Within r2SCAN, 1T-PtTe$_{2}$ is found to have a lowest Γ-point phonon frequency excluding acoustic modes (imaginary reported as negative) of 110.9 cm-1.

ordered PbSi$_{0.5}$Ge$_{1.5}$ (space group Cm) was studied in PET-OMat-S (machine-learned potential), where its lowest Γ-point phonon frequency excluding acoustic modes (imaginary reported as negative) equals 34.29 cm-1.